[r2SCAN on HSE06 geometries] 2H-aluminium nitride, yttrium–nitrogen complex (Y_Al–N_i), charge 0, spin 1/2, about Cs symmetry, nucleus: Al with 4 N at 1.85 to 1.90 Å, 4.41 Å from the atom with the most spin, mean of 2 alike: quadrupole coupling eQVzz/h of ²⁷Al = 2.69 MHz, net spin on the atom (in its Voronoi cell) = 0.002 electrons